DFT results

α-cristobalite SiO2(101) with 4.9 Q³ silanols/nm², C atom (in C3H9O3Si; bonded to 3 H and O) of the adsorbed product of the step O-SiMe3* + O3 → O-SiMe2(OOOMe)* (earlier: SiMe3(NMe2) binds at O-H and loses NMe2 as HNMe2), adsorbed at an areal density of 0.61/nm² | r²SCAN+rVV10 (remark: the product may have lower forms) | bond length C-H 1.09 Å | bond length C-O 1.43 Å | height above the adsorbate-free surface's top heavy atom 1.8 Å